Simulation summary

* HfZrO4 (space group Pc), V(O) center, ordered alloy, ground-state structure in each charge state: DD-r2SCAN (remark: the supercell may bias an open shell's anisotropy; not checked against measurements) lowest principal value of the force dipole tensor at defect charge q = +1, Fermi level at the top of the valence band (positive when it dilates the crystal) -4.4 eV, median eigenvalue of Pij for q = +1 and EF = Ev (positive = lattice expansion) -1.5 eV, largest elastic dipole eigenvalue at charge +1, Fermi energy at the valence-band maximum (positive if the lattice expands) 1.2 eV
* gas-phase dissociation HfCpMe → HfCp + CH3: CCSD(T)//ωB97X-D3(BJ) (remark: not checked against measurements; spin-contaminated) dissociation energy at 0 K 2.95 eV